First-principles data

Formula & Symmetry & System & Method & Result \\
\hline
BiSn$_2$Sb$_3$Te$_8$ & Cm & under biaxial strain of +1.5% in the (100) plane, other dimensions fixed & rev-vdW-DF2 & computed lowest direct band-gap energy E$_{dir}$ 0.159 eV \\
VMnO$_4$ & P2$_1$/c & (010) in-plane biaxial strain of +0.8% & WC & net magnetization 0.67 μ_B/atom \\